First-principles data

| Formula | Space group | System | Functional | Remark | Average electron effective mass [m_e] |
|---|---|---|---|---|---|
| Ba2GaInO5 | Cm, no. 8 | +1% equibiaxial strain in (001) | r²SCAN | - | 0.34 |
| CaO3Zn2 | P3m1, no. 156 | at 3 GPa | GLLB-SC | - | 0.33 |
| Rb2S4SeTe | P1, no. 1 | -1.2% uniaxial strain parallel to [001] | HSE | - | 0.91 |
| C26H12Se8 | P-1 | on the lattice of C26H12S8 | r2SCAN+D3(BJ) | - | 2.44 |
| C6H4ClNO2 | P-1, no. 2 | at 1.5 GPa | HSE06+D3 | - | 1.25 |
| Cs2S3Si | C2/m, no. 12 | uniaxially strained by +3% along [100], zero transverse strain | EV93 | - | 1.47 |
| AlBGaSb3 | Cm, no. 8 | - | HSE03 | - | 0.21 |
| C16H6F4N2O2 | P21/c, no. 14 | at 2 GPa | LDA | - | 3.65 |
| Bi3CuO6 | P2/m, no. 10 | - | r²SCAN | doubtful | 3.46 |
| KPb2Rb3Zn2 | Pm, no. 6 | -2.25% equibiaxial strain in (001) | GLLB-SC | - | 0.53 |
| BaCuLuS2Se | Cmcm, no. 63 | - | BLYP | - | 0.60 |
| Ba2Y2S5 | Ima2 | - | BLYP | - | 0.46 |